First-principles data

Task: estimate the DFT (PBEsol) result for Ba3HfTi2O9 (space group Amm2) (-1.2% uniaxial strain along [001]).
Answer: effective mass of electrons 0.83 mₑ

Q: What does PBE+D3(BJ) give for ordered Hf₀.₇₅Zr₀.₂₅S₂ (space group #12) ([001] axis strained uniaxially by +1%) (remark: doubtful)?
A: The effective mass of electrons is 0.57 mₑ.